Compound & Space group & System & Theory & Remark & Result \\
\hline
La$_2$Rh$_3$PdSn$_2$ & P3m1 & In at the Sn position (In$_\text{Sn}$) (next to 3 Pd and 3 Rh), 1 in 8 & OFR2 & - & mean density of states in a window of roughly ±0.4 eV centred on E$_F$ 0.597 states/eV per atom \\
NbRh & P4/mmm & Ta at the Nb position (Ta$_\text{Nb}$), 1 in 16 & r2SCAN+SOC & - & mean density of states in a window of roughly ±0.4 eV centred on E$_F$ 0.828 states/eV per atom \\
Sr$_3$NbFe$_2$O$_9$ & P$\bar{3}$m1 & neutral Sr vacancy (V$_\text{Sr}$) (site 1 of 2), 45-atom cell & r2SCAN & - & mean density of states in a window of roughly ±0.4 eV centred on E$_F$ 0.096 states/eV per atom; spin polarization near E$_F$ 41.28 %; total spin magnetic moment of the cell 25 Bohr magnetons; largest local magnetic moment (spin contribution) 3.501 Bohr magnetons \\
Mg$_2$Au$_9$Zn & P4/mmm & Hg at the Au position (Hg$_\text{Au}$) (site 1 of 4), 1 in 18 & WC & doubtful & mean density of states in a window of roughly ±0.4 eV centred on E$_F$ 0.294 states/eV per atom \\